{"formula": "zinc-blende BP", "sg": "F-43m", "case": "O on P's site, charge +1", "xc": "r2SCAN meta-GGA", "O–B interatomic distance (3 closest B neighbours) [Å]": 1.67, "O–B bond-stretching force constant (3 nearest B neighbours) [eV/Å²]": 0.5, "4th shortest O–B interatomic distance [Å]": 2.68, "k_stretch(O–B) for the 4th nearest B [eV/Å²]": -1.5}